With r²SCAN+rVV10, we obtain for a loss peak (mostly the bend of OH bonded to Hf and Si) in the infrared difference spectrum (after less before, reacting groups only, field normal to the surface, 20 cm-1 line width) of the step O-H* + O-HfI3* → (O)2HfI2* + HI (earlier: HfI4 binds at O-H and loses I as HI) on a-SiO2 terminated by OH at an areal density of 4.1 nm⁻² (supercell cross-section 1.5 nm²) (remark: not checked against measurements; one small patch, and a learned potential made the glass; the product may have lower forms) an infrared intensity lost (per cell, as that of one line of the same height) of 43 km/mol.